ClCoI (Pna2_1, #33) was studied in r2SCAN meta-GGA, where its enthalpy of formation equals -0.63 eV atom⁻¹.
Experiment gives LaCrO3 (orthorhombic perovskite, Pnma) an ordered moment of 2.5 μB (for Cr, neutron diffraction). LaCrO3 (R-3c) was studied in r²SCAN+U, where its largest atom-resolved magnetic moment equals 2.36 μ_B and its μ0M equals 0.00 T.
Cr3KO8 (C2/m, #12) was studied in r²SCAN+U, where its density ρ equals 3.02 g cm⁻³.
Within r2SCAN meta-GGA, B2Co3Ti (P6/mmm, #191) (NSP calculation) is found to have a density ρ of 7.12 g cm⁻³, a cohesive energy of 5.57 eV atom⁻¹ and a density of states at the Fermi level of 0.63 per eV per atom.
In experiments on KO3Ta (Pm-3m), the density is 7.022 g/cm³ (cubic perovskite, calculated from crystal structure). KO3Ta (Pm-3m, #221) was studied in r²SCAN+rVV10, where its density ρ equals 7.05 g cm⁻³, its ΔE vs. competing phases equals -96 meV atom⁻¹ and its cohesive energy equals 6.55 eV atom⁻¹.
Within r2SCAN meta-GGA, NaSbSe2 (P2_1/c, #14) is found to have a magnetic moment of 0.00 Bohr magnetons per atom.
Within DFT (PBEsol), Na2O4RaSi (I-42m, #121) is found to have a density ρ of 5.21 g cm⁻³.
MnAu3 (I4/mmm) was studied in DFT (PBE), where its magnetic moment equals 0.00 Bohr magnetons per atom.
O8OsP2Tl (P-3, #147) was studied in r2SCAN meta-GGA, where its enthalpy of formation equals -1.81 eV atom⁻¹.
BeH7LaMg (P1, #1) was studied in r²SCANh, where its magnetic moment equals 0.00 Bohr magnetons per atom.
Within r2SCAN meta-GGA, O6PbRa2Te (R-3, #148) is found to have an enthalpy of formation of -2.06 eV atom⁻¹.
AsFeTe (P2_1/c, #14) (NSP calculation) was studied in r2SCAN meta-GGA, where its calculated electronic band gap equals 0.93 eV.
Co3MnNi4O8 (R-3m, #166) was studied in r2SCAN meta-GGA, where its enthalpy of formation equals -1.22 eV atom⁻¹.
O5SiSrZr (C2/c, #15) was studied in r2SCAN meta-GGA, where its volume per atom equals 13.5 A^3/atom.
Within r2SCAN meta-GGA, Ag4Fe3NiO8 (C2/m, #12) (remark: the magnetic order is undecided) is found to have a largest atom-resolved magnetic moment of 3.88 μ_B, a μ0M of 0.24 T, an abs(P(EF)) of 29 % and an energy of the lowest non-ferromagnetic order relative to the ferromagnetic state of -33 meV per magnetic atom.
Within r2SCAN meta-GGA, LaCuSnS3 (P21/m) is found to have a density ρ of 5.12 g cm⁻³, a ΔE vs. competing phases of 53 meV atom⁻¹ and a cohesive energy of 4.58 eV atom⁻¹.
Within mBJ, TaIrSn (F-43m) is found to have a calculated minimum direct gap minus fundamental gap with the modified Becke–Johnson potential of 0.59 eV.
LiO4RhSi (Imma, #74) was studied in r2SCAN meta-GGA, where its volume per atom equals 9.7 A^3/atom.
Within r²SCAN+D4, Cl7H3N2Si3 (P1, #1) is found to have a volume per atom of 22.0 A^3/atom.
antiperovskite OSnSr3 was studied in DFT (PBE), where its volume per atom equals 27.7 A^3/atom.
Fe7Sb (Im-3m) was studied in r2SCAN meta-GGA, where its density ρ equals 8.24 g cm⁻³, its ΔE vs. competing phases equals 69 meV atom⁻¹, its cohesive energy equals 4.33 eV atom⁻¹ and its density of states at the Fermi level equals 0.43 per eV per atom.
AgF4Mn (R-3, #148) was studied in DFT (PBE), where its volume per atom equals 15.6 A^3/atom.
Within r2SCAN meta-GGA, Be2MnNi (Fm-3m, #225) is found to have a magnetic moment of 0.83 Bohr magnetons per atom.
LiMg3NaTe4 (P-43m, #215) was studied in HSEsol, where its volume per atom equals 31.8 A^3/atom.